DFT results

MgSiO3 (space group Ibam) was studied in DFT-LDA (remark: doubtful: it includes the strain energy of another functional's geometry), where its formation energy from the elements equals -3.09 eV/atom. Experiment gives MgSiO3 (enstatite, Pbca) a formation enthalpy of -1549 kJ/mol (298 K).
cubic AuSr2 (space group Fm-3m) was studied in r2SCAN meta-GGA, where its formation energy from the elements equals -0.53 eV/atom.
orthorhombic O4Ra3Sr (space group Cmmm) was studied in HSE06 hybrid DFT, where its formation energy from the elements equals -2.42 eV/atom.
tetragonal AgB2LiTe4 (space group I-4) was studied in MACE-MPA-0 (machine-learned potential) (remark: doubtful: it relaxed to a cell whose proportions differ from the given one's by over 8%), where its formation energy from the elements equals 0.04 eV/atom.
monoclinic Cu5Sn (space group C2/m) was studied in GGA-PBEsol, where its formation energy from the elements equals 0.02 eV/atom.
Within r2SCAN meta-GGA, monoclinic GeHfN4Sn2 (space group Cm) (remark: doubtful: two programs disagree under PBEsol) is found to have a formation energy from the elements of -0.41 eV/atom.
triclinic OS5SbScZn2 (space group P1) was studied in MACE-MPA-0 (machine-learned potential), where its formation energy from the elements equals -0.86 eV/atom.
Within HSE06 hybrid DFT, cubic perovskite cesium calcium chloride (space group Pm-3m) is found to have a formation energy from the elements of -2.42 eV/atom.
Within MACE-MPA-0 (machine-learned potential), tetragonal AgBa2CRu (space group P4/mmm) is found to have a formation energy from the elements of 0.06 eV/atom.
Within r2SCAN meta-GGA, tetragonal CdCo2Pt8Zn (space group I4/mmm) is found to have a formation energy from the elements of -0.22 eV/atom.
Within PET-MAD-S 1.6 (machine-learned potential), rhombohedral ordered Sr1.75Ca0.25As (space group R3m) is found to have a formation energy from the elements of -1.09 eV/atom.
Within GGA-PBEsol, trigonal As2Cu2Nb (space group P-3m1) is found to have a formation energy from the elements of -0.10 eV/atom.